When CsV4Se8O24Cl (space group I4) is calculated with r2SCAN+U, the gap slope with pressure is -47.0 meV/GPa, the calculated gap slope with log volume is 1.03 eV, the calculated least direct gap slope with log volume is 1.03 eV, the log moment slope with log volume is 0.15 and the hydrostatic bulk modulus is 21.9 GPa. When Sr2MgAg (space group Amm2) is calculated with r2SCAN, the elastic constant (C44) is 12.2 GPa, the elastic constant (C55) is 11.4 GPa and the elastic constant (C66) is 14.3 GPa. We ran r2SCAN on CuPtS2 (space group Pmna) and found that its shear modulus is 23.2 GPa, its Young's modulus is 64.7 GPa, its Poisson ratio is 0.40, its density is 7.33 g/cm³, its hydrostatic bulk modulus is 98.6 GPa and its universal anisotropy index is 4.4. When ErNiO3 (space group P21/c) is calculated with r2SCAN+U, the hole mass (at 14° from the normal to the ab plane) is 0.40 m_e, the hole mass (along b) is 0.99 m_e and the hole mass (at 14° from a) is 1.6 m_e. When K2Ag4S3 (space group C2/m) is calculated with HSE06, the calculated band gap is 0.88 eV. We ran r2SCAN on Ti4CuGa (space group Cmmm) and found that its electrons per atom (filled shells, Ga 4p) is 2.9 and its band centre from the Fermi level (filled shells, Ga 4p) is -2.67 eV. When Zr4NbRu5 (space group P4/mmm) is calculated with r2SCAN, the hydrostatic bulk modulus is 200 GPa. We ran r2SCAN on Rh3Te2 (space group Cmcm) and found that its unscreened plasma energy of free electrons is 3.73 eV, its least unscreened plasma energy over polarisations is 3.04 eV, its plasmonic quality −ε1/ε2 at 633 nm is 0.03, its sunlight absorbed by an opaque piece is 41 %, its daylight through a 10 nm film is 24 % and its mean interband ε2 from 800 to 2500 nm is 34. We ran r2SCAN on CaPdAgGe2 (space group I-4m2) and found that its nearest neighbours (Ge–Ge) is 2.44 Å, its nearest neighbours (Ag–Ge) is 2.57 Å, its nearest neighbours (Pd–Ge) is 2.57 Å and its nearest neighbours (Ca–Ge) is 3.30 Å. We ran r2SCAN on Li4MnPu3Se8 (space group R-3m) and found that its mean Bader basin volume (Li) is 4.1 Å³, its mean Bader basin volume (Mn) is 13.1 Å³, its mean Bader basin volume (Pu) is 20.5 Å³ and its mean Bader basin volume (Se) is 34.9 Å³. We ran r2SCAN on Ru2NbSn (space group I4/mmm) and found that its mean Bader charge (Ru) is -0.84 e, its mean Bader charge (Nb) is 1.29 e and its mean Bader charge (Sn) is 0.38 e. We ran r2SCAN on Ga3Al5 (space group Fmmm) and found that its interband ε2 (0.5 eV) is 107, its interband ε2 (0.75 eV) is 51, its interband ε2 (1 eV) is 38, its interband ε2 (1.25 eV) is 45, its interband ε2 (1.5 eV) is 41 and its interband ε2 (2 eV) is 21.